Computed values

Q: What does r2SCAN+D3(BJ) give for Si₂HCl₅ (space group P2₁/c, #14) (pressure: 1 GPa) (remark: doubtful)?
A: The electron effective mass is 2.17 m_e.